Simulation summary

When acetic acid adsorbed on α-cristobalite SiO2(101) with 2.4 OSiMe3 and 2.4 OH per nm² (non-dissociative adsorption, θ = 0.61 nm⁻²) is calculated with RPA@PBEsol//r2SCAN+rVV10 (remark: not checked against measurements; distant slab atoms move, so it may depend on the cell's size; one of several forms of this termination; at best metastable, as a reacted form is lower in r2SCAN+rVV10), the adsorption energy (negative if bound) is -0.62 eV.
When the reaction Mo(CO)6 → Mo(CO)6* (between the inhibitors) at a full inhibitor layer of 2,2,6,6-tetramethyl-3,5-heptanedione (enol) (bound by Hthd → C11H19O2* + ½ H2; 1.3 per nm²) on clean Mo(110) (simulation cell cross-section 1.54 nm²) is calculated with rev-vdW-DF2//r2SCAN+rVV10 (remark: not checked against measurements), the reaction energy (from the separated reactants to the adsorbed products) is -3.78 eV.